A (210) slab of maslovite (BiPtTe) (outermost layer half a plane of Pt, subsurface BiTe) was studied in r2SCAN+rVV10, where its displacement of surface platinum atoms away from the middle of the slab equals -1.20 Å.

A (111) slab of Heusler Ru₂CrGe (outermost layer Ru, subsurface Cr, from the bulk band edges) was studied in r2SCAN, where its valence band maximum below the vacuum level equals 4.00 eV.

A v(Te) center in SrTeSe₃ (space group Pnma, #62) (in the growth limit that most favours this defect) was studied in r2SCAN+rVV10 with HSE06 band edges, where its defect formation energy at the valence band maximum (q = +2) equals 0.59 eV, its defect formation energy at the valence band maximum (q = +1) equals 0.89 eV, its defect formation energy at the valence band maximum (q = 0) equals 0.82 eV, its defect formation energy at the valence band maximum (q = -1) equals 1.86 eV, its defect formation energy at the valence band maximum (q = -2) equals 2.09 eV and its defect formation energy at the valence band maximum (q = -4) equals 2.57 eV.

Within r2SCAN, a (110) slab of LaNi₄Sn (space group Cmmm, #65) (outermost layer Ni, subsurface NiSn) is found to have a workfunction of 4.51 eV.

Within HSE06, Mn on Ga's site in Ga2SiS (space group I-42d) is found to have an acceptor ionization energy (0/-1) of 1.00 eV and a charge-state transition level (0/-1) under the CBM of 1.12 eV.

A pair of In_Te and Te_In antisite defects in diindium pentatelluride(I) (charge: 0) was studied in r2SCAN+rVV10, where its defect formation energy E_form of a closely spaced antisite pair equals 1.53 eV.

Within r2SCAN with HSE06 band edges, a Teᵢ center in magnesium orthotellurate (Mg₃TeO₆) (space group R3̄, #148) (in the growth limit that most favours this defect) (remark: further charges may be stable) is found to have a defect formation energy at the valence band maximum (q = +5) of -3.12 eV, a defect formation energy at the valence band maximum (q = +4) of -3.52 eV, a defect formation energy at the valence band maximum (q = +3) of -0.67 eV and a defect formation energy at the valence band maximum (q = +2) of 2.37 eV.

Silicon dissolved at low concentration in Zr₃AlN (space group Cmcm, #63) was studied in r2SCAN (remark: it replaces Al; with a chemical potential of -1.34 eV for the replaced atom), where its solution enthalpy referenced to the pure solute element equals -2.22 eV.

Within r2SCAN with HSE06 band edges, interstitial H in FeSbSe (space group P21/c) (in the growth that favours it most) is found to have a defect formation energy at the valence band maximum (q = +1) of 0.63 eV and a defect formation energy at the valence band maximum (q = 0) of 1.53 eV.

Within r2SCAN with HSE06 band edges, a Li(Ca) center in Ca₃Cu₂Zn₂As₄ (space group P3̄m1, #164) (2c position, (x, y, z) = (0, 0, 0.27), growth chemical potentials minimizing the defect's E_form) is found to have a defect formation energy at the valence band maximum (q = 0) of -0.03 eV and a defect formation energy at the valence band maximum (q = -1) of -0.01 eV.

Within r2SCAN, a (101) slab of T-lanthanum cuprate (space group I4/mmm, #139) (outermost layer O, subsurface La, from the bulk band edges) is found to have a valence band maximum below the vacuum level of 3.38 eV.

Within r2SCAN+U, a (112) slab of α-ferrous sulfate (space group Cmcm, #63) (outermost layer O, subsurface O) is found to have a displacement of surface oxygen atoms away from the middle of the slab of 0.17 Å.

A (110) slab of MnAsS (space group Pmn2₁, #31) (outermost layer AsS, subsurface Mn) was studied in r2SCAN, where its atom-projected moment m of the Mn atoms closest to the surface equals 3.78 μB.

Si on Ga's site next to interstitial O in beta-Ga2O3 (space group C2/m) was studied in r2SCAN, where its metastable charge-state transition level (+1/0) referenced to the VBM equals 2.19 eV and its metastable acceptor ionization energy (0/-1) equals 1.62 eV.

Within DD-RSH-CAM, a Seᵢ center in chalcostibite-type copper antimony diselenide is found to have a charge-state transition level (+1/0) referenced to the VBM of 0.44 eV, a donor ionization energy (+1/0) of 0.87 eV, a charge-state transition level (0/-2) referenced to the VBM of 1.16 eV and a charge-state transition level (0/-2) under the CBM of 0.15 eV.

Within HSE06, a v(O) center in Bi₃Al₅O₁₂ (space group Ia3̄d, #230) (remark: further charges may be stable) is found to have a charge-state transition level (+2/0) referenced to the VBM of 2.55 eV, a charge-state transition level (+2/0) under the CBM of 1.81 eV, a charge-state transition level (0/-2) referenced to the VBM of 3.23 eV and a charge-state transition level (0/-2) under the CBM of 1.13 eV.